First-principles data

α-quartz SiO2, complex formed by C replacing O and As replacing Si, charge -1, atom: C with 1 O at 1.44 Å, 1 Si at 1.77 Å and 1 As at 1.79 Å, part of the defect
functional: r2SCAN ΔSCF
remark: such values missed their lab check
core-level C 1s binding-energy shift (relative to C on Si's site at charge 0): -9.74 eV
initial-state part of the C 1s shift (relative to C on Si's site at charge 0): -8.34 eV
final-state (screening) part of the C 1s shift (relative to C on Si's site at charge 0): -1.40 eV